Calculated properties

tetragonal MoSi₂ (#139), cleavage along a (001) plane doped with Al at Si sites, C11b structure with 2.44 Al atoms per nm² (equivalently 1 per 4 2D primitive cells), neutral cell, separation between planes 1.33 Å apart, both cleavage faces terminated by Si
functional: RPBE on rescaled r2SCAN geometries
remark: not checked against measurements
change in relaxed ideal work of fracture per Al atom (energy at the new surface minus that in the bulk, negative if embrittling): -0.14 eV
relative change in relaxed W_sep vs. the pure crystal: -1.3 %
relaxed work of separation W_sep (both surfaces combined): 4.29 J/m2